Within LAK on r2SCAN geometries, an O atom (neighbours In at 2.12 Å (which has 4 O), In at 2.21 Å (6 O), In at 2.26 Å (5 O), In at 2.27 Å (6 O); 2.7 Å from the defect) at an O vacancy holding one H (charge 0; as H on metal; the missing O was bonded to 3 In; nearest metals In at 2.0 Å, In at 2.1 Å, In at 2.1 Å, Ga at 3.5 Å and In at 3.8 Å) in amorphous phase of In-Ga-Zn-O with 3:1:1 cation stoichiometry (remark: a learned potential made the glass; it may ionize in a larger cell; this form is never the stable one in HSE06) is found to have a l = 0 component of the spin population in the atom's PAW augmentation sphere of 0.007 electrons and a p spin population ρ$_{p}$ inside the atom's PAW sphere of 0.055 electrons.